First-principles data

Crystal, Symmetry, System, Functional, Result
zinc tungstate (ZnWO4), -, "(001) film, ≈7-Å-thick layer", GGA-PBE, electron affinity (EA) 5.38 eV
(100)-oriented Ti2IrNiGe2 surface, "Pmn2_1, no. 31", t_film = 7.7 Å, PET-OMat-S (machine-learned potential), γ_surf 1.93 J/m2